Simulation summary

HSE06 predicts that the (001) surface of CaTiF6 (Fm-3m) (4.1 Å film) has a calculated smallest direct gap of 6.907 eV.
HSE06 gives the orthorhombic CaMg2S3 (010) surface (No. 71) (d_slab = 13.5 Å) a calculated smallest direct gap of 4.152 eV.
PBEsol gives the monoclinic FePSe (001) surface (No. 14) (d_slab = 10.6 Å) (remark: doubtful: the gap is so narrow that the bands may be crossed or inverted) a calculated smallest direct gap of 0.110 eV.
HSE06@PBE gives the triclinic LiC2HO2 (010) surface (No. 2) (d_slab = 4.7 Å) a calculated smallest direct gap of 4.289 eV.